Task: estimate the r2SCAN meta-GGA result for a neutral arsenic vacancy (VAs) (next to 1 Al and 3 Ga) in GaAl2PAs2 (space group P3m1) (24-atom host supercell) (remark: doubtful).
Answer: net spin moment of the cell 0.333 μB and largest spin moment on one atom 0.048 μB

Q: What does mBJ give for a phosphorus substitutional on carbon (PC) (site 6 of 6) in GeSi5C6 (space group P3m1) (site fraction 1/24) (remark: doubtful)?
A: The net spin moment of the cell is 0.000 μB and the largest spin moment on one atom is 0.000 μB.

Task: estimate the DFT-LDA result for a neutral aluminum vacancy (VAl) (next to 4 As) in Al3Ga2P3As2 (space group Cm) (30-atom host supercell) (remark: doubtful).
Answer: net spin moment of the cell 0.232 μB and largest spin moment on one atom 0.059 μB

Task: estimate the DFT (PBEsol) result for a neutral indium vacancy (VIn) in cubic InP (space group F-43m) (32-atom host supercell) (remark: doubtful: the moment doesn't fit the electron count, so bands are partly filled on this k-mesh).
Answer: net spin moment of the cell 1.888 μB and largest spin moment on one atom 0.144 μB

Q: What does PBE+D3(BJ) give for a neutral Li interstitial in Li3N (space group P6/mmm) (32-atom cell) (remark: doubtful)?
A: The net spin moment of the cell is 0.368 μB and the largest spin moment on one atom is 0.008 μB.

Task: estimate the DFT (PBE) result for an arsenic substitutional on selenium (AsSe) (site 2 of 5) in Cd4Hg2SSe5 (space group P3m1) (site fraction 1/15) (remark: doubtful: the moment doesn't fit the electron count, so bands are partly filled on this k-mesh).
Answer: net spin moment of the cell 0.542 μB and largest spin moment on one atom 0.081 μB

Q: What does DFT (PBE) give for a neutral La vacancy in LaBeSbO (space group P4/nmm) (32-atom cell) (remark: doubtful)?
A: The net spin moment of the cell is 0.334 μB and the largest spin moment on one atom is 0.016 μB.

Q: What does PBE+rVV10L give for a neutral scandium self-interstitial (Sc_i) in InScO3 (space group P63/mmc) (30-atom host supercell) (remark: doubtful)?
A: The net spin moment of the cell is 0.472 μB and the largest spin moment on one atom is 0.075 μB.

Task: estimate the DFT (PBE) result for an indium substitutional on zinc (InZn) in BeZnSe2 (space group I-42d) (site fraction 1/8) (remark: doubtful).
Answer: net spin moment of the cell 0.108 μB and largest spin moment on one atom 0.020 μB

Task: estimate the DFT (PBE) result for Cl substituting for O (6-fold site) in Sr2HfRuO6 (space group I4/m) (16.7% Cl).
Answer: net spin moment of the cell 0.975 μB and largest spin moment on one atom 0.705 μB

Q: What does HSEsol give for a nitrogen substitutional on carbon (NC) (site 4 of 5) in SiC (space group P3m1) (site fraction 1/20) (remark: doubtful)?
A: The net spin moment of the cell is 0.500 μB and the largest spin moment on one atom is 0.007 μB.

Task: estimate the r2SCAN meta-GGA result for a neutral iodine vacancy (VI) (11-fold site) in BaI2 (space group P31m) (27-atom host supercell).
Answer: net spin moment of the cell 1.002 μB and largest spin moment on one atom 0.017 μB